Computed values

With r²SCAN, we obtain for Ni5Ga2Al (Cmmm) a DOS at the Fermi level of 0.46 per eV per atom.

With r2SCAN+U, we obtain for NaCaUBr6 (P-31c) a valence band edge splitting ΔEv between spin channels of 2.27 eV and an energy separation between the spin-up and spin-down conduction band minima of 0.43 eV.

Calculations on nickel monoboride (NiB) (Pnma) with r²SCAN yield an absolute value of eQV_zz/h at the boron nucleus of 0.402 MHz and a highest zero-field quadrupole resonance frequency of the B nuclei of 0.216 MHz.

Calculations on Pt2Ba3Sb4 (C2/m) with r2SCAN+rVV10 yield a Sb 5p electron count per atom (filled states) of 4.0 and a Sb 5p-band center vs. EF (occupied states) of -2.86 eV.